At the r2SCAN on r2SCAN+rVV10 geometries level, a C atom (bonded to 3 C, and to Mo of the surface) of intact adsorbed Ru(EtCp)2 on bare Mo(110) slab (adsorbed at an areal density of 0.89/nm²) (remark: partly dissociated, with a bond stretched by over 18%) shows a Bader charge of C (ground state) of -0.20 e, a Bader charge of C (with the core hole, counting its charge) of -1.19 e and an adsorbate's gain of Bader electrons with the core hole (which overstates the charge transfer) of 0.89.